* NiCuSb2 [P-3m1], (11-20) surface, 4.0 Å film: GGA-PBEsol E_surf 0.89 J/m2
* Pd2AuBi [Fm-3m]: HISS density of states N(E) averaged over approximately E_F ± 0.2 eV 0.251 states/eV per atom, mean Fermi speed 11.48 10⁵ m/s
* NbRh [Pmma], Pt_Rh defect (site 2 of 2), 1 in 12: r²SCAN a 13.70 Å, b lattice parameter 2.835 Å, length of lattice vector c 4.845 Å, relative variation of the volume per atom 0.247 %
* TlAuI6 [C2/m]: HSE volume 47.6 Å³ per atom
* AuIn6Bi2 (100) [P2/m], 13.4 Å film: DFT-LDA (remark: doubtful: it includes the strain energy of another functional's geometry) E_surf 0.61 J/m2
* LaY2Cu2Al7 [C2/m], neutral La_Al defect (6-fold site), 36-atom cell: r²SCAN density of states N(E) averaged over approximately E_F ± 0.4 eV 0.413 states/eV per atom
* Sr2Ir3AgSn4 [P-4m2]: r²SCAN+SOC density of states N(E) averaged over approximately E_F ± 0.4 eV 0.581 states/eV per atom
* Nb5Fe4Si4 [I4/m], neutral V_Si defect, 26-atom cell: HSE density of states N(E) averaged over approximately E_F ± 0.4 eV 0.362 states/eV per atom, spin polarisation near the Fermi level -1.14 %, total spin moment m_s of the cell 21.25 Bohr magnetons, maximum atom-resolved spin moment 3.062 Bohr magnetons
* Au5Zn2 (100) [C2/c], 12.7 Å film: HSE (remark: doubtful: it includes the strain energy of another functional's geometry) E_surf 1.19 J/m2
* Ra2YMoO6 [Fm-3m], neutral H_i defect, 30-atom cell, from the pure elements: r²SCAN (remark: doubtful: the cell's symmetry or starting geometry may have kept it from a lower structure) E_f 2.56 eV
* Mn3PtS8 [R-3m], sheet, 1 layer: HISS theoretical bandgap 0.91 eV
* PuAl4 [Imma]: PET-OMat-S (machine-learned potential) (remark: not the ground state) K_0 74 GPa
* SrPd2Al [P63/mmc], (10-10) surface, 7.5 Å film: r²SCAN E_surf 1.25 J/m2
* Ba2Al (010) [C2/m], 4.5 Å film: PET-MAD-S 1.6 (machine-learned potential) E_surf 0.44 J/m2
* Hf2N2Se [P63/mmc]: HISS theoretical bandgap 1.88 eV
* Bi2Sb4S2Te7 [P3m1], neutral Bi vacancy (next to 6 Te), 45-atom cell, from the pure elements: r²SCAN+D3(BJ) E_f 2.23 eV